Simulation summary

tetragonal FeSnSb (space group P4/mbm) by r²SCAN -> magnetic moment 0.83 μB per atom
rhombohedral Cu3Au3Ta2Se8 (space group R3m) by perturbation theory (r2SCAN) -> electronic permittivity, as AMSET was given it 5.5
cubic Pt3Ga3Si4 (space group Im-3m) by r²SCAN -> shear modulus 75 GPa, Young's modulus 194 GPa
Ta5Nb2 (space group P6/mmm) by r²SCAN -> volume 18.8 Å³ per atom
C15 LuCo2 by r²SCAN -> formation energy -0.19 eV per atom
trigonal ordered InGe1.5Si0.5S (space group P3m1) by r2SCAN+rVV10 -> formation energy -0.33 eV per atom
monoclinic Li3Ti4Pd2Pt2In3Sn (space group Cm), start: r²SCAN by GW (G0W0 from r2SCAN) -> computed band gap 0.82 eV
triclinic Cs6Ta5ReOCl4F30(100) surface (space group P1) by r2SCAN+rVV10 (remark: perhaps lowered by a distortion) -> surface energy 0.17 J/m²
trigonal WBSe3 (space group P-3m1) by r2SCAN+rVV10 -> lattice thermal conductivity in its best direction at 300 K by the Boltzmann equation in r2SCAN 74.38 W/(m K)
rhombohedral V2TcC (space group R-3m) by r²SCAN -> shear modulus 88 GPa, Young's modulus 238 GPa
orthorhombic YNi2ScO7(101) surface (space group Imma), ISPIN = 1 by r2SCAN+U (remark: may be polar) -> surface energy 1.59 J/m²
tetragonal BaZrO3 (space group I4/mcm), wavelength: 193, thickness: 2000, diameter: 80, bias: 5, gap: HSE06, bands: semilocal by a photodiode's simulation (drift-diffusion, with HSE06's gap and AMSET on r2SCAN's bands) -> photodiode bandwidth 2.15 GHz, quantum efficiency at 193 nm 100 %, bandwidth-efficiency product 2.15 GHz, saturation current density 927.1 A/cm²